DFT results

Within HSEsol, HfZr<sub>2</sub>S<sub>6</sub> (P-31m) (remark: doubtful: it includes the strain energy of another functional's geometry) is found to have an energy relative to the composition-weighted average of HfS<sub>2</sub> and ZrS<sub>2</sub> in their P-3m1 forms of 0.556 meV/atom.